Crystal	Space group	System	Method	Remark	Result
Mg4IrCu	I422	point defect Ag_Mg, 1 of 32 replaced	DFT (r2SCAN)	-	density of states within about 0.4 eV of the Fermi energy 0.267 states/eV per atom
Ba2AuO2Br(11-20) surface	R-3m	6.4-Å-thick slab	hybrid DFT (HSE06)	-	calculated band-gap energy 2.94 eV
NiPd2Zn3	P4/mmm	-	SevenNet-0 (machine-learned potential)	doubtful: it relaxed to a cell whose proportions differ from the given one's by over 8%	G_H 22.37 GPa; VRH Young's modulus 63.61 GPa; C11 147.5 GPa; C12 130.0 GPa; C13 131.3 GPa; C33 139.8 GPa
Hf3Cu4Si2	P-62m	-	DFT (r2SCAN)	-	density of states within about 0.2 eV of the Fermi energy 0.307 states/eV per atom
CsRb2Ag3As2	R-3m	-	DFT (r2SCAN)	-	atomic volume 30.9 Å³/atom
PbHg4Se5(100) surface	Imm2	6.6-Å-thick slab	HISS	doubtful: it includes the strain energy of another functional's geometry	E_surf 0.19 J/m²
V5Al3(100) surface	I-4m2	3.7-Å-thick slab	WC	-	calculated band-gap energy 0.00 eV
Ag2Zn3Ga2(100) surface	C2/m	8.6-Å-thick slab	DFT (LDA)	-	calculated band-gap energy 0.00 eV
GaAl4P4As	Cm	-	hybrid DFT (HSE06)	-	calculated lowest direct bandgap 2.601 eV
Ga3SeS2	Cm	ultrathin sheet, 2L	HISS	-	calculated lowest direct bandgap 3.136 eV; directional harmonic mean hole mass ⟨1/m_h*⟩⁻¹ 5.195 m0
Ti2V3Si4	P21/c	(010) surface, 9.6 Å film	DFT (r2SCAN)	-	E_vac − E_F 3.79 eV
CsPdO6I	P312	neutral point defect Cs_i, 27 atoms/cell	WC	doubtful: a missing or small moment may come from starting with too little spin, or none	net spin magnetisation per cell 0.000 μB; maximum atom-resolved spin moment 0.000 μB
Li2RaGeSe4(100) surface	I-42m	7.0-Å-thick slab	MS0	-	CBM depth below vacuum 3.39 eV
RhPt5	-	(100) surface slab, thickness ~10 Å, Ni replacing the outermost Pt atoms	DFT-PBEsol	-	net magnetic moment μ 0.52 Bohr magnetons per atom
SbSeCl	-	I substituting for Cl in a sheet, 1 in 12	DFT (r2SCAN)	-	unit-cell parameter a 4.018 angstrom; height difference Δz between the highest and lowest atoms 3.754 angstrom; mean distance between the dopant and its 3 nearest neighbours 3.195 angstrom; ΔA_atom/A_atom 0.583 %
LiLa2MoO6	P21/c	neutral point defect Vac_O (site 3 of 3), 40 atoms/cell	hybrid DFT (HSE06)	-	calculated maximum bandgap in the neighbourhood of the Fermi energy 2.038 eV; calculated highest occupied to lowest unoccupied eigenvalue gap 1.565 eV; net spin magnetisation per cell 6 μB